Simulation summary

crystal & system & theory & average displacement of the anions with respect to the cations [Å] & effective anion charge averaged over the switching path [e] \\
\hline
o-Hf0.5Zr0.5O2 (Pca2₁, polar) & uniform cation-plane-crossing switching path through Pbcm (oxygen crosses), (011) film, ε_biax = +1%, one quasirandom Hf16Zr16O64 cell & r2SCAN+rVV10 & 0.711 & -2.04 \\
wurtzite AlN alloyed with Mg and Ti at 16.7% and 16.7% of the cation sites, respectively & -1% biaxially strained (0001) film, disorder represented by a single Al32Mg8Ti8N48 SQS, concerted polarization flip through the flat-layered hexagonal structure & r2SCAN+rVV10 & 1.184 & -2.98 \\
Pca2₁ Hf0.5Zr0.5O2 with La on 6.25% and Ta on 6.25% of the cation sites & ε = -2% (biaxial), (001) film, Hf14Zr14La2Ta2O64 SQS supercell, uniform P reversal along the tetragonal-mediated path & r2SCAN+rVV10 & 0.579 & -2.04 \\